First-principles data

HfO2 (space group Pca21), In on Hf's site, charge 0, spin 1/2, about C1 symmetry, nucleus: O with 3 Hf at 2.05 to 2.15 Å, 4.92 Å from the atom with the most spin by DD-PBE0 on HSE06 geometries (remark: a lower, rearranged state exists; the electron may be partly the host's own) → isotropic ¹⁷O hyperfine coupling a -3.22 MHz, axial ¹⁷O hyperfine coupling b (A∥ = a + 2b) -4.40 MHz, quadrupole coupling eQVzz/h of ¹⁷O 1.20 MHz, net spin on the atom (in its Voronoi cell) 0.025 electrons
tetragonal copper dialuminide (space group I4/mcm), free-standing (110) nanofilm (thickness 4.8 nm), [001] transport at 300 K, 45-atomic-layer slab with two Al-terminated surfaces, each cleaved 1.35 Å above the underlying Al layer by PBEsol on rescaled r2SCAN geometries (remark: not checked against measurements) → ballistic conductance per width 55.6 G₀/nm, ballistic conductance per cross-sectional area 0.894 ×10¹⁵ S/m², ratio to the bulk's ballistic conductance per area 0.782, ratio to the bulk's conductivity (at the same constant relaxation time) 0.656
Mo(110) with no preadsorbed species, band of the in-plane vibration of H bonded to three Mo (mixed with the up-and-down vibration of H bonded to three Mo; the higher in wavenumber of 2 such; one mode per cell) at the reacting site after the step aniline → NHPh* + H* (aniline dissociates at a bond to H), simulation cell of 1.1 nm² by r2SCAN+rVV10 (remark: not checked against measurements; the product may have lower forms) → infrared intensity (per cell, field normal to the surface) 0.0 km/mol
hexagonal tungsten carbide (space group P-6m2), WC-type phase, hydrostatic tensile preload held at 2 GPa, fully relaxed shear on the (0001) plane in the [1-100] direction, stress and strain zeroed after preloading by DFT-r2SCAN → strain normal to the plane (at 1.4% shear strain) 0.0 %, strain normal to the plane (at 3.5% shear strain) 0.0 %, strain normal to the plane (at 7% shear strain) 0.2 %, strain normal to the plane (at 10.5% shear strain) 0.4 %, strain normal to the plane (at 12.2% shear strain) 0.5 %, strain normal to the plane (at 14% shear strain) 0.7 %
β-Si3N4(0001) surface terminated with 6.0 NH2 and 6.0 NH per nm², band of the antisymmetric deformation of CH3 bonded to N (mixed with the antisymmetric deformation of CH3 bonded to C; 4 modes per cell) at the reacting site after the step N-H* + Mo(NtBu)2(NMe2)2 → N-Mo(NtBu)2(NMe2)* + HNMe2, simulation cell of 1.5 nm² by DFT-PBEsol (remark: not checked against measurements; the product may have lower forms) → infrared intensity (per cell, field normal to the surface) 13 km/mol
cubic iron (space group Im-3m), (100) cleavage through a layer of substitutional As on Fe sites, 3.22 As atoms/nm² (1 per 4 primitive surface cells), charge-neutral supercell, cleaved between atomic layers 1.39 Å apart, As on the relaxed cleavage surface by DFT-PBEsol → work function (of the face with As) 3.94 eV
Ir(111)/Pca2_1-Hf0.5Zr0.5O2(111)/Ir(111) junction in short circuit, 6 cation planes thick, ordered alloy, fcc Ir strained to fit the film, abrupt single-domain model, polarization counted from cubic fluorite, with 1/2 O removed and 1/2 N added for each outermost cation at its top interface, polarized away from the top interface, at the interface that the polarization points toward by r2SCAN+rVV10 (remark: not checked against measurements) → areal density of contacts from the film's Hf to the electrode's Ir 13.3 per nm², shortest length of contacts from the film's Hf to the electrode's Ir 2.94 Å, mean length of contacts from the film's Hf to the electrode's Ir 3.27 Å
gas-phase reaction Ru(cyclo[CHCHCHCHN])(EtCp) + Si(OH)3(Si(OH)3) → Ru(cyclo[CHCHCHCHN])(Si(OH)3) + Si(OH)3(cyclo[C(CH2CH3)CHCHCHCH]), second reactant: a molecular model of an oxygen vacancy, which is an Si-Si bond; surface modeled: silica by transition-state theory with Eckart tunneling on ωB97M-V//ωB97X-D3(BJ) (remark: not checked against measurements; in ωB97M-V at 300 °C it's limited by the products' separation, so only an upper bound; the new group bends back onto the metal, which a surface may not allow) → log10 of the rate constant in cm³ molecule⁻¹ s⁻¹ (100 °C, high-pressure limit) -48.2, log10 of the rate constant in cm³ molecule⁻¹ s⁻¹ (200 °C, high-pressure limit) -39.8, log10 of the rate constant in cm³ molecule⁻¹ s⁻¹ (300 °C, high-pressure limit) -34.3, log10 of the rate constant in cm³ molecule⁻¹ s⁻¹ (400 °C, high-pressure limit) -30.5
an SnS-type monolayer of SiTe, relaxed from a polar start by PBEsol with spin-orbit coupling (remark: not checked against measurements; another form is lower than the polar one) → valence band maximum relative to the vacuum above (at 0.74 of the way from Γ to X) -3.573 eV, conduction band minimum relative to the vacuum above (at 0.85 of the way from Γ to Y) -3.417 eV
hafnon (hafnium silicate), pair made of a substitutional yttrium impurity at the hafnium site and a substitutional boron impurity at the silicon site, charge state 0 by DFT-r2SCAN (remark: such values missed their lab check) → initial-state O 1s binding-energy shift from the perfect crystal (mean over 2 atoms 3.0 Å from the defect's centre) -0.46 eV, initial-state O 1s binding-energy shift from the perfect crystal (one atom 3.9 Å from the defect's centre) -0.37 eV, initial-state O 1s binding-energy shift from the perfect crystal (one atom 4.1 Å from the defect's centre) -0.33 eV, initial-state Si 2p binding-energy shift from the perfect crystal (one atom 4.3 Å from the defect's centre) -0.08 eV, initial-state O 1s binding-energy shift from the perfect crystal (one atom 4.7 Å from the defect's centre) 0.36 eV
amorphous multicomponent oxide with In, Ga and Zn cations in a mole ratio of 1:3:2, O atom (bonded to 1 In and 2 Ga; 2.85 Å from the defect) at an O vacancy holding one H (charge +1; as H on metal; the missing O was bonded to 3 Ga; nearest metals Ga at 1.8 Å, Ga at 1.8 Å, Ga at 3.3 Å, Ga at 3.4 Å and Ga at 3.4 Å) by DFT-r2SCAN (remark: such values missed their lab check; a learned potential made the glass) → quadrupole coupling C_Q of ¹⁷O 4.79 MHz, field-gradient asymmetry η 0.39
amorphous In-Ga-Zn oxide (In:Ga:Zn = 2:3:1), Ga atom (bonded to 5 O at 1.86 to 2.33 Å), defect-free, quenched sample 4 by r2SCAN with semicore states (remark: such values missed their lab check; a learned potential made the glass) → quadrupole coupling C_Q of ⁷¹Ga -10.0 MHz
gaseous In(NEtMe)2, name: bis(ethylmethylamido)indium by binary-encounter-Bethe (BEB) theory on Hartree-Fock orbitals with an ωB97M-V threshold (remark: this method missed its lab check; its ionization threshold is unsure) → peak total electron-impact ionization cross section 25.0 Å²
NbC (space group Fm-3m), in tension along [110], other stresses relaxed by DFT-r2SCAN → volume change (at 1% tensile strain) 0.5 %, volume change (at 2.5% tensile strain) 1.3 %, volume change (at 5% tensile strain) 2.6 %, volume change (at 7.5% tensile strain) 3.9 %
4H-silicon carbide, pair made of a carbon-on-silicon antisite defect and a carbon-on-silicon antisite defect, 4H polytype, charge +1, spin 1/2, on the quasi-cubic site of Si and the quasi-cubic site of Si, about C1 symmetry, nucleus: C with 4 Si at 1.87 to 1.90 Å, 2.92 Å from the atom with the most spin by DFT-HSE06 → principal ¹³C hyperfine value (smallest in size) 10.6 MHz, principal ¹³C hyperfine value (middle in size) 10.8 MHz, principal ¹³C hyperfine value (largest in size) 24.5 MHz, core-polarization part of the isotropic ¹³C hyperfine coupling -4.64 MHz
metathesis reaction MoH(O)2Cl + SiH4 → MoH2(O)2 + SiH3Cl in the gas phase by transition-state theory with Eckart tunneling on ωB97M-V//ωB97X-D3(BJ) (remark: not checked against measurements) → log10 of the rate constant in cm³ molecule⁻¹ s⁻¹ (100 °C, high-pressure limit) -25.6, log10 of the rate constant in cm³ molecule⁻¹ s⁻¹ (200 °C, high-pressure limit) -23.0, log10 of the rate constant in cm³ molecule⁻¹ s⁻¹ (300 °C, high-pressure limit) -21.3, log10 of the rate constant in cm³ molecule⁻¹ s⁻¹ (400 °C, high-pressure limit) -20.0
SiCl4(ads) → SiCl3(ads) + Cl(ads) on Si-terminated NbSi2(10-12), CH3-precovered at 6.5 nm⁻², A = 1.53 nm² by harmonic transition-state theory on optB88-vdW//rev-vdW-DF2 (remark: the same calculation in rev-vdW-DF2 missed its lab check on clean surfaces' barriers; the barrier may be too high, as the path starts above the reactants' lowest state; the surface itself rearranges; may include a further rebuilding of the surface; the barrier may be too low, as DFT didn't follow the whole path; may be too fast, as any rise to the separated fragments isn't counted) → log10 of the reaction probability per collision from the gas (300 °C, if the layer doesn't block it) -11.2
Ti dopant at the coincidence-site-lattice interface between Rh(111) and two stacked graphene sheets, a single solute atom per 0.81 nm², 13:16 in-plane cell ratio, misoriented by 13.9°, graphene strained -1.6%/-1.6% by r2SCAN+rVV10 (remark: the same calculation in r2SCAN missed its lab check; an idealized interface, with no sites tried inside the graphene; the host has moments that may be an artifact) → Rice-Wang change in the work of separation per solute atom (negative if embrittling) (solute on the Rh fracture surface) 0.03 eV, change in the work of separation per area (solute on the Rh fracture surface) 0.01 J/m²
GaN(0001)–Al2O3 interface structure, Ga atom (bonded to 1 O at 1.91 Å and 3 N at 1.95 to 1.97 Å; 5.2 Å from the defect's centre; 0.8 Å into the GaN from the interface at the Ga face (0001) of GaN) at a Ga vacancy (charge +3; 6.1 Å into the GaN from the interface at the Ga face (0001) of GaN) in a stack by DFT-HSE06 (remark: one small model of the interface; the glass has partly ordered; atoms move off their sites) → intrinsic-atomic-orbital (IAO) charge of Ga (ground state) 0.96 e
gaseous Ga2(C5H10N)2(Me)4 in the saturated vapor over solid Ga2(C5H10N)2(Me)4 (C5H10N has SMILES [NH-]C1CCCC1), molecular crystal, space group P21, hypothetical packing copied from the Al analogue by r2SCAN-D4//rev-vdW-DF2 (remark: the same calculation in rev-vdW-DF2 missed its lab check on differences between like compounds; melting and decomposition are ignored; this method overstates metal-organics' vapor pressures, on average over tenfold) → mole fraction (at the temperature where the vapor pressure is 1 Torr) 1
ZrSiO4 (space group I41/amd), La on Zr's site next to a vacancy of O, charge +2, spin 1/2, about C1 symmetry by DFT-HSE06 (remark: the defect's images may have set the spin's place) → net spin on all the La atoms 0.00 electrons, net spin on all the O atoms 1.03 electrons, net spin on all the Si atoms -0.01 electrons, net spin on all the Zr atoms -0.02 electrons
alpha-tellurium dioxide, substitutional vanadium impurity at the tellurium site by DFT-HSE06 → distance from the V atom to its nearest neighbour, O (charge -3) 1.89 Å, displacement of the V atom from the lattice site (charge -3) 0.08 Å
luzonite Ga0.75Al0.25As, substitutional fluorine impurity at the arsenic site, ordered phase of the alloy by r2SCAN with HSE06 band edges (remark: a charge may not be stable) → lowest stable charge -2 e
gaseous In(NMe2)2, name: bis(dimethylamido)indium by G0W0@ωB97X-D3(BJ)//ωB97X-D3(BJ) (remark: not checked against measurements) → binding energy of occupied level 7 (counted from the highest, with levels of like energy grouped) 12.4 eV, binding energy of occupied level 8 (counted from the highest, with levels of like energy grouped) 12.8 eV, binding energy of occupied level 9 (counted from the highest, with levels of like energy grouped) 13.5 eV, binding energy of occupied level 10 (counted from the highest, with levels of like energy grouped) 14.6 eV, binding energy of occupied level 11 (counted from the highest, with levels of like energy grouped) 15.1 eV, binding energy of occupied level 12 (counted from the highest, with levels of like energy grouped) 15.3 eV